Simulation summary

ZnSnP14 in Pnma / r²SCAN+SOC (remark: The undoped crystal's own electrons and holes change the coefficient by 10 μV/K or more up to 10¹⁸ per cm³ at 900 K, and the second set's often at heavier doping and lower temperature too. Those values hang on the gap, and on giving electrons and holes the same relaxation time. r2SCAN usually makes a gap too narrow. In the DFT code and without spin-orbit coupling, HSE06 gives these bands a gap of 1.88 eV) / Seebeck coefficient α at 600 K without doping -483 μV/K
monoclinic Ga2Te2Se in Cc, No. 9 / r²SCAN+SOC / undoped Seebeck coefficient along the best-conducting direction at 600 K -791 μV/K / intrinsic S at T = 600 K along the principal axis with the second-largest σ -386 μV/K
BaCu2S2 in I4/mmm / HSE06+SOC / Sa (undoped, 900 K) -566 μV/K / intrinsic Seebeck coefficient along the c axis at 900 K 661 μV/K
LaS2 in Pnma / HSE06+SOC / Sa (undoped, 600 K) -106 μV/K / intrinsic b-axis thermopower at 600 K -1092 μV/K / intrinsic Seebeck coefficient along the c axis at 600 K -331 μV/K
monoclinic Ta2Ba3S8 in P2/m, No. 10 / HSE06+SOC / Seebeck coefficient α at 600 K without doping -382 μV/K
orthorhombic ordered CaTe0.8S0.2 in Immm, No. 71 / HSE06+SOC / Sa (undoped, 900 K) 7 μV/K / intrinsic b-axis thermopower at 900 K -432 μV/K / intrinsic Seebeck coefficient along the c axis at 900 K -528 μV/K
hexagonal AuLaSb in P6_3/mmc, No. 194 / r²SCAN+SOC (remark: The undoped crystal's own electrons and holes change the coefficient by 10 μV/K or more up to 10²⁰ per cm³ at 300 K, up to 10²⁰ at 600 K and up to 10²⁰ at 900 K, and the second set's often at heavier doping and lower temperature too. Those values, of which some even have their sign reversed, hang on the overlap, and on giving electrons and holes the same relaxation time. r2SCAN can close a real gap) / Seebeck coefficient α at room temperature without doping 36 μV/K / Seebeck coefficient α at 600 K without doping 13 μV/K / Seebeck coefficient α at 900 K without doping -2 μV/K
rhombohedral Al2SrSb2 in R-3m, No. 166 / HSE06+SOC / Seebeck coefficient α at 600 K without doping -12 μV/K
tetragonal HfSiTe in P4/nmm, No. 129 / r²SCAN+SOC (remark: The undoped crystal's own electrons and holes change the coefficient by 10 μV/K or more up to 10²¹ per cm³ at 300 K, up to 10²¹ at 600 K and up to 10²¹ at 900 K, and the second set's often at heavier doping and lower temperature too. Those values, of which some even have their sign reversed, hang on the overlap, and on giving electrons and holes the same relaxation time. r2SCAN can close a real gap. HSE06 gives these bands no gap) / Seebeck coefficient α at 600 K without doping -4 μV/K
cubic InBiBa2O6 in Fm-3m, No. 225 / HSE06+SOC / Seebeck coefficient α at 600 K without doping -507 μV/K / Seebeck coefficient α at 900 K without doping -334 μV/K
tetragonal CaSr2BN3 in P4/mmm, No. 123 / r²SCAN+SOC / Seebeck coefficient α at 600 K without doping -447 μV/K
tetragonal Bi2Ba5OTe in P4/mmm, No. 123 / HSE06+SOC / Sa (undoped, 300 K) 196 μV/K / Sa (undoped, 600 K) 119 μV/K / Sa (undoped, 900 K) 82 μV/K / intrinsic Seebeck coefficient along the c axis at room temperature -473 μV/K / intrinsic Seebeck coefficient along the c axis at 600 K -378 μV/K / intrinsic Seebeck coefficient along the c axis at 900 K -275 μV/K
rhombohedral ordered Bi2Te1.5Se1.5 in R3m, No. 160 / HSE06+SOC / Sa (undoped, 300 K) 3 μV/K / Sa (undoped, 600 K) -18 μV/K / Sa (undoped, 900 K) -36 μV/K / intrinsic Seebeck coefficient along the c axis at 600 K 314 μV/K / intrinsic Seebeck coefficient along the c axis at 900 K 288 μV/K
orthorhombic AgYSrSe3 in Cmcm, No. 63 / HSE06+SOC / Sa (undoped, 900 K) -451 μV/K / intrinsic b-axis thermopower at 900 K -236 μV/K / intrinsic Seebeck coefficient along the c axis at 900 K 479 μV/K
orthorhombic LaTe3 in Cmcm, No. 63 / HSE06+SOC / Sa (undoped, 300 K) 0 μV/K / Sa (undoped, 900 K) -1 μV/K / intrinsic Seebeck coefficient along the c axis at room temperature 0 μV/K / intrinsic Seebeck coefficient along the c axis at 900 K -1 μV/K
orthorhombic Ba4P2O in Cmce, No. 64 / r²SCAN+SOC (remark: The undoped crystal's own electrons and holes change the coefficient by 10 μV/K or more up to 10¹⁸ per cm³ at 900 K, and the second set's often at heavier doping and lower temperature too. Those values hang on the gap, and on giving electrons and holes the same relaxation time. r2SCAN usually makes a gap too narrow. HSE06 gives these bands a gap of 1.58 eV) / Seebeck coefficient α at 600 K without doping -528 μV/K
monoclinic Cd2Ba3Sb4 in C2/m, No. 12 / HSE06+SOC / intrinsic S at room temperature along the principal axis with the second-largest σ -6 μV/K
LaSe2 in P4/nmm / r²SCAN+SOC (remark: The undoped crystal's own electrons and holes change the coefficient by 10 μV/K or more up to 10²⁰ per cm³ at 300 K, up to 10²¹ at 600 K and up to 10²¹ at 900 K, and the second set's often at heavier doping and lower temperature too. Those values hang on the overlap, and on giving electrons and holes the same relaxation time. r2SCAN can close a real gap) / Seebeck coefficient α at 900 K without doping 2 μV/K
trigonal WSeS in P-3m1, No. 164 / r²SCAN+SOC (remark: The undoped crystal's own electrons and holes change the coefficient by 10 μV/K or more up to 10¹⁸ per cm³ at 600 K and up to 10¹⁹ at 900 K, and the second set's often at heavier doping and lower temperature too. Those values hang on the gap, and on giving electrons and holes the same relaxation time. r2SCAN usually makes a gap too narrow. HSE06 gives these bands a gap of 0.96 eV) / intrinsic Seebeck coefficient along the c axis at 600 K 827 μV/K / intrinsic Seebeck coefficient along the c axis at 900 K 530 μV/K
Ag2InAlO4 in P-3m1 / r²SCAN+SOC (remark: The undoped crystal's own electrons and holes change the coefficient by 10 μV/K or more up to 10¹⁸ per cm³ at 900 K, and the second set's often at heavier doping and lower temperature too. Those values hang on the gap, and on giving electrons and holes the same relaxation time. r2SCAN usually makes a gap too narrow. HSE06 gives these bands a gap of 2.03 eV) / Seebeck coefficient α at 600 K without doping -563 μV/K
tetragonal AgSrSeF in P4/nmm, No. 129 / HSE06+SOC / Sa (undoped, 900 K) -476 μV/K / intrinsic Seebeck coefficient along the c axis at 900 K -1182 μV/K
monoclinic Ca4GeN4 in P2_1/c, No. 14 / r²SCAN+SOC / undoped Seebeck coefficient along the best-conducting direction at 900 K -988 μV/K / intrinsic S at T = 900 K along the principal axis with the second-largest σ -952 μV/K / intrinsic thermopower along the third most conductive direction at 900 K -954 μV/K
Ba2TeSe3 in Immm / r²SCAN+SOC (remark: The undoped crystal's own electrons and holes change the coefficient by 10 μV/K or more up to 10²¹ per cm³ at 300 K, up to 10²¹ at 600 K and up to 10²¹ at 900 K, and the second set's often at heavier doping and lower temperature too. Those values, of which some even have their sign reversed, hang on the overlap, and on giving electrons and holes the same relaxation time. r2SCAN can close a real gap. HSE06 gives these bands no gap) / intrinsic b-axis thermopower at room temperature -2 μV/K
tetragonal AlRh5Mg2B2 in P4/mbm, No. 127 / r²SCAN+SOC (remark: The undoped crystal's own electrons and holes change the coefficient by 10 μV/K or more up to 10²¹ per cm³ at 300 K, up to 10²¹ at 600 K and up to 10²¹ at 900 K, and the second set's often at heavier doping and lower temperature too. Those values hang on the overlap, and on giving electrons and holes the same relaxation time. r2SCAN can close a real gap) / Sa (undoped, 300 K) 5 μV/K / Sa (undoped, 600 K) 9 μV/K